Calculated properties

PBE gives NaTiSi₂O₆ pyroxene (C2/c) (+1.5% axial strain along [100] at fixed cross-section) an average nearest-neighbour interatomic distance of 1.751 angstrom, a shortest Ti nearest-neighbour distance of 2.001 angstrom and a first-shell Ti bond distance (max.) of 2.133 angstrom.